First-principles data

When the (110) surface of WMo6 [C2/m] (8.7 Å film) is calculated with WC, the WF is 4.41 eV.
When the (10-10) surface of Re [P63/mmc] (9.6 Å film) is calculated with PBE, the WF is 4.85 eV. In experiments on Re (hcp, P63/mmc), the work function is 4.95 eV (polycrystal, approximate).